Simulation summary

With GW (G₀W₀@PBEsol), we obtain for zinc blende SiGe (ε_biax = +1% in the (001) plane, all other strains zero) a theoretical Eg of 0.9 eV. Experimentally, Si0.5Ge0.5 (alloy, amorphous) has an optical gap of 1.43 eV (film, hydrogenated a-Si,Ge:H, about 50 at.% Ge, magnetron sputtered, Tauc plot).